{"compound": "In2O3 with an amorphous structure", "system": "O atom (bonded to 4 In at 2.15 to 2.32 Å), defect-free, melt-quenched sample 7", "method": "HSE06 on r2SCAN geometries", "remark": "such values missed their lab check; a learned potential made the glass", "NQCC C_Q for ¹⁷O [MHz]": -1.66}
{"compound": "amorphous In-Ga-Zn-O (In:Ga:Zn = 2:1:2)", "system": "O atom (bonded to 1 In, 1 Ga and 1 Zn; 2.46 Å from the defect) at interstitial H (charge +1; as a hydroxyl; nearest metals Zn at 2.3 Å, Ga at 2.5 Å, Zn at 2.5 Å, In at 2.7 Å and Ga at 2.9 Å)", "method": "HSE06 on r2SCAN geometries", "remark": "such values missed their lab check; a learned potential made the glass", "NQCC C_Q for ¹⁷O [MHz]": 5.60}
{"compound": "amorphous InZnO_x (In/Zn = 2/1)", "system": "O atom (bonded to 3 In at 2.03 to 2.13 Å), defect-free, melt-quenched sample 6", "method": "DFT (r2SCAN)", "remark": "such values missed their lab check; a learned potential made the glass", "NQCC C_Q for ¹⁷O [MHz]": 4.86, "electric-field-gradient (EFG) asymmetry η": 0.58}
{"compound": "amorphous InZnO_x (In/Zn = 1/5)", "system": "O atom (bonded to 1 In and 2 Zn; 2.89 Å from the defect) at interstitial H (charge -1; as H on metal; nearest metals Zn at 1.7 Å, Zn at 1.8 Å, Zn at 2.2 Å, Zn at 2.7 Å and Zn at 2.7 Å)", "method": "DFT (r2SCAN)", "remark": "such values missed their lab check; a learned potential made the glass; usually not the lowest form at this charge", "NQCC C_Q for ¹⁷O [MHz]": 4.62, "electric-field-gradient (EFG) asymmetry η": 0.28}